First-principles data

GGA-PBEsol gives Br substituting for Se in HfSSe (P3m1) (1 in 9) (remark: doubtful: it includes the strain energy of another functional's geometry) a substitution energy of -0.31 eV.
r²SCAN predicts that a neutral cadmium-site vacancy (next to 4 Se) in Cd$_{5}$SSe$_{4}$ (Imm2, #44) (simulation box of 30 atoms) has a mean outward relaxation of the nearest neighbours around the defect of -0.197 angstrom and a greatest distance moved by any host atom of 0.233 angstrom.
r²SCAN predicts that the (010) surface of Sc2In3AlN6 (C2/m) (9.6 Å film) has an electron affinity of 3.41 eV.
r²SCAN gives the (110) facet of Al$_{2}$CuAg (P4mm, #99) (film 9.9 angstroms in thickness) an electronic DOS in a window of about ±0.2 eV centered on the Fermi energy of 0.411 states/eV per atom.
PW91 predicts that arsenic substituting for tellurium in Cd$_{5}$S$_{3}$SeTe (R3m, #160) (1/4 substitution) (remark: doubtful: it includes the strain energy of another functional's geometry) has a substitution energy of 0.84 eV.
rSCAN gives the (100) facet of MoWN (I$\bar{4}$m2, #119) (film 6.3 angstroms in thickness) (remark: doubtful: it includes the strain energy of another functional's geometry) an E$_{surf}$ of 2.08 J/m².
GGA-PBE gives lithium substituting for gold in SnAuLa (P6$_{3}$mc, #186) (16.7% Li doping, +1.2% biaxial strain in the (0001) plane) an electronic DOS in a window of about ±0.4 eV centered on the Fermi energy of 0.239 states/eV per atom.
GGA-PBEsol predicts that the (010) facet of W$_{3}$GeSi$_{5}$ (Imm2, #44) (film 19.5 angstroms in thickness) has an electronic DOS in a window of about ±0.2 eV centered on the Fermi energy of 0.364 states/eV per atom.